According to r²SCAN, slip by [0001] on (01-10) in TiSi2 (P6222) (between atomic planes 0.66 Å apart) (remark: not checked against measurements) has a γ_usf with in-plane atomic positions held fixed and relaxation along the plane normal of 2570 mJ/m², a fraction of the full slip at which the generalized stacking fault energy peaks, relaxed only along the normal of 0.28 and an ideal shear strength (atoms relaxed only normal to the slip plane) of 28.39 GPa.
At the r²SCAN level, a germanium-for-gallium substitution in wurtzite gallium nitride shows a QTAIM charge of the Ge atom with the defect in the +1 charge state of 2.07 e.
According to HSE06 on r2SCAN geometries, 3C-SiC (space group F-43m) with 1.56% of the Si atoms replaced by Bi (7.6×10²⁰ cm⁻³) (non-SOC calculation, ordered array of neutral impurities, host at its undoped r2SCAN lattice constants) (remark: not checked against measurements) has a free-electron-to-donor ratio n/ND of 1 and a theoretical energy gap of the pure host crystal of 2.223 eV.
At the r2SCAN+rVV10 level, a 4-atom Mg cluster on bare α-Al2O3(0001) (unreacted with the surface) (remark: this method missed its lab check; the flat form isn't level) shows an energy of the heaped or upright form less the flat-lying form of -0.07 eV.